Calculated properties

## CsNiF4 in P-62m
r²SCAN+U results
net spin moment: 0.0 μB/atom

## TiNF in P4/nmm
DFT-HSE06 results
net spin moment: 0.0 μB/atom

## BeMnF4 in No. 141
r²SCAN+U results
net spin moment: 0.0 μB/atom

## NaMn2CuAs2 in No. 59
DFT-r2SCAN results
net spin moment: 0.0 μB/atom